{"formula": "CuAl2Cl7", "sg": "C2", "xc": "r²SCAN+rVV10", "net moment [μB/atom]": 0.00}
{"formula": "DyHO", "sg": "I4/mmm", "xc": "r2SCAN meta-GGA", "energy of formation [eV/atom]": -2.38}
{"formula": "Mg5NiMnO8", "sg": "Immm", "xc": "DFT (PBE)", "largest atomic moment [μB]": 2.56, "magnetisation [T]": 0.39, "size of the spin polarisation at Fermi level [%]": 7, "lead of parallel spins over the best other order [meV per magnetic atom]": 31}
{"formula": "AuCrTe2", "sg": "R-3m", "xc": "r²SCAN with spin-orbit coupling, self-consistent", "self-consistent anisotropy constant K in r2SCAN [MJ/m³]": 0.32, "self-consistent anisotropy energy per magnetic atom in r2SCAN [meV]": 0.230}